Calculated properties

A Hf atom (bonded to 6 O at 2.05 to 2.42 Å and 1 N at 2.10 Å; bonded to the added N; 3.0 Å into the amorphous HfO2 from the electrode's outer plane) at N on O's site (1.3 Å outside the electrode's outer plane) in a stack of amorphous HfO2 capacitor with W(110) electrodes and 6.2 excess O atoms per nm² was studied in PBEsol ΔSCF on r2SCAN geometries (remark: atoms' shifts narrowly missed their lab check; one small model of the interface; the stack has a lower, rebuilt form; a final state screened by an electron from the metal, up to 1 eV under the poorly screened one; the oxide's binding energies are probably too high), where its difference of the Hf 4f binding energy from that of gaseous HfF4 (the solid's counted from the Fermi level, and the gas's from the vacuum level) equals -9.09 eV.
Within optB88-vdW//rev-vdW-DF2, AlH2(N(CH3)2) adsorbed on Al/Ru-terminated RuAl(110) (remark: the same calculation in rev-vdW-DF2 missed its lab check) is found to have an adsorption energy (negative if bound) of -3.67 eV and a formation energy (against Al(s), CH4(g), NH3(g) and H2(g)) of -1.51 eV.
Within DFT-r2SCAN, a free-standing 0.71 nm thick (0001) film of WC (P-6m2) (5 atomic layers, both faces W-terminated, with 6.8 N atoms/nm² adsorbed in an ordered layer on the top face, 300 K, current along [11-20]) (remark: not checked against measurements) is found to have a ballistic conductance per width (Fermi level shifted by -0.2 eV) of 7.04 G₀/nm, a ballistic conductance per width (Fermi level shifted by -0.1 eV) of 6.82 G₀/nm, a ballistic conductance per width (Fermi level shifted by +0.1 eV) of 5.01 G₀/nm and a ballistic conductance per width (Fermi level shifted by +0.2 eV) of 4.16 G₀/nm.
Within DFT-r2SCAN, an O atom (bonded to 3 Ga; 2.77 Å from the defect) at an O vacancy holding one H (charge -1; as H on metal; the missing O was bonded to 2 Ga and 1 Zn; nearest metals Zn at 1.6 Å, Ga at 1.7 Å, Ga at 1.9 Å, Ga at 3.2 Å and Ga at 3.2 Å) in a-InGaZnO (In:Ga:Zn = 1:4:1) (remark: not checked against measurements; a learned potential made the glass; metals trap two of the electrons, and in HSE06 such forms are almost never as stable as charge +1; without the cell's charged background, about 0.2 eV higher per unit of positive charge; with the core hole its sign may differ) is found to have an initial-state O 1s binding-energy shift (relative to its element's mean in the defect-free film) of 0.67 eV and an initial-state O 1s binding-energy shift (relative to the same atom without the defect) of -0.01 eV.
Within r2SCAN on r2SCAN+rVV10 geometries, the reaction In-O + H2S → In-SH + H-O of one molecule with one In-O bond in In2O3 glass (single typical site: bond length 2.15 Å, In under attack with 6 O neighbors, departing O with 3 In neighbors and angles to the bond of 90° and 119°) (remark: the same calculation in r2SCAN+rVV10 missed its lab check on reaction energies; a learned potential made the glass; other bonds change too; the search is unsure in glasses with a metal; the molecule falls apart with no barrier) is found to have a reaction energy (from the free gas and the empty glass, negative if favourable) of 2.04 eV.
diffusion of the interstitial H along the coincidence interface of Pnma NiSi(010) with two sheets of graphene (surface cell ratio 4:21, relative rotation 12.6°, residual graphene strain 2.4% / 1%) was studied in r2SCAN+rVV10 (remark: the same calculation in r2SCAN missed its lab check; an idealized interface), where its segregation energy from the same defect in bulk NiSi (negative if bound) equals -1.58 eV.
a bilayer of GaSe-type Ga2SSe (S-Ga-Ga-Se from the bottom) in AbbA AbbA stacking (sites lettered from the bottom, anions in capitals) was studied in DFT (LDA) (remark: not checked against measurements), where its energy relative to AbbA BccB stacking equals 56.12 meV per unit cell, its interlayer spacing between the facing atomic planes equals 3.773 Å and its electrostatic potential step (vacuum above minus below) equals 447.5 mV.
Within DFT-r2SCAN, W on Ga's site near the interface of amorphous HfO2 on amorphous InGa3Zn2O8 (0.9 Å into the amorphous InGa3Zn2O8 from interface 2, at a site bonded to 4 O) (remark: one site in one model; shallow levels aren't counted; includes a wider rearrangement of the stack) is found to have a stable charge across the gap of amorphous InGa3Zn2O8 of 3 e.
Within DFT-r2SCAN, an In atom (bonded to 6 O at 2.11 to 2.30 Å) in a-InGaZnO (In:Ga:Zn = 3:1:1) (quenched structure 5, no defects) (remark: such values missed their lab check, which had only other elements; a learned potential made the glass) is found to have a quadrupole coupling C_Q of ¹¹⁵In of 163 MHz and a field-gradient asymmetry η of 0.63.
An O atom (bonded to 1 In and 2 Ga; 3.02 Å from the defect) at an O vacancy with one H 3.2 Å away (charge -1; as H on metal; the missing O was bonded to 1 In and 2 Ga; the metals nearest to the vacant site are In at 1.7 Å, Ga at 1.7 Å, Ga at 2.2 Å, Ga at 2.6 Å and Ga at 3.5 Å) in amorphous indium-gallium oxide (1:1 In:Ga) was studied in HSE06 on r2SCAN geometries (remark: such values missed their lab check; a learned potential made the glass; metals trap two of the electrons, and in HSE06 such forms are almost never as stable as charge +1; includes a lasting rearrangement of the glass), where its quadrupole coupling C_Q of ¹⁷O equals 5.29 MHz.
An O atom (neighbours Ga at 1.82 Å (which has 4 O), Zn at 1.91 Å (4 O), Zn at 1.98 Å (4 O); 3.44 Å from the defect) at an O vacancy holding two H (charge 0; as two H on metals; the missing O was bonded to 2 Ga and 1 Zn; nearest metals Ga at 1.8 Å, Ga at 1.9 Å, Zn at 2.4 Å, Zn at 2.6 Å and Ga at 3.4 Å) in amorphous gallium-zinc oxide (1:1 Ga:Zn) was studied in r2SCAN ΔSCF (remark: not checked against measurements; a learned potential made the glass; includes a lasting rearrangement of the glass), where its core-level O 1s binding-energy shift (relative to its element's mean in the defect-free film) equals -0.48 eV.
Dissolved Zr in niobium trialuminide (NbAl3) (I4/mmm) (chemical potentials bounded by the elemental phases or spontaneous vacancy formation, competing compounds not considered) was studied in DFT-r2SCAN (remark: this method missed its lab check), where its equilibrium activation energy of diffusion by Al vacancies, from its most stable site (Nb-rich) equals 3.25 eV and its equilibrium activation energy of diffusion by Al vacancies, from its most stable site (Al-rich) equals 6.46 eV.
an N-decorated regular C-C bond near the interface of SiO2 on polar 4H-SiC faces, model 4 (1.1 Å from the SiO2/4H-SiC(0001) Si-face interface (interface 1), on the 4H-SiC side) was studied in TASK (remark: one site in one model; one charge is only metastable; the passivant doesn't stay bonded at the defect; the defect moves or rebonds away from this site; includes a wider rearrangement of the stack; the same calculation in HSE06 missed its lab check), where its transition level above valence band of 4H-SiC (+2/+1) equals -1.14 eV.
An ordered monolayer of the carboxylic acid C12H22O2 (R-COOH → RCOO* + ½ H2, R = undec-10-enyl) on adsorbate-free TiN(100) (grafting density 3.74 molecules/nm², 1 per simulation cell) was studied in r2SCAN+rVV10 on rev-vdW-DF2 geometries (remark: this kind of calculation missed its lab check; such changes were mostly too negative), where its change in work function on coating equals 0.55 eV.
Within DFT-HSE06, Mg incorporated on the Hf sublattice next to S incorporated on the O sublattice in monoclinic hafnium(IV) oxide (charge +1, spin 1/2, on the O site with 3 Hf at a mean 2.08 Å, about C1 symmetry, nucleus: Hf with 7 O at 2.02 to 2.25 Å and 1 S at 3.15 Å, 3.15 Å from the atom with the most spin) (remark: this charge is never the stable one; the isotropic part lacks core polarization) is found to have a principal ¹⁷⁷Hf hyperfine value (smallest in size) of 10.9 MHz, a principal ¹⁷⁷Hf hyperfine value (middle in size) of 11.2 MHz and a principal ¹⁷⁷Hf hyperfine value (largest in size) of 15.0 MHz.
The reaction Si-O + CH3OH → Si-OCH3 + H-O of one molecule with one Si-O bond in carbon-doped oxide (SiCOH) with one CH3 for every three Si (amorphous Si30C10O55H30 model) (one typical bond, r = 1.62 Å, θ(Si–O–Si) = 136°, nearest neighbors of attacked Si: 4 O, of leaving O: 2 Si) was studied in r2SCAN on r2SCAN+rVV10 geometries (remark: not checked against measurements; the glass is a bond-switching model), where its energy of the molecule beside the bond before it reacts (relative to the free gas and the empty glass) equals 0.29 eV.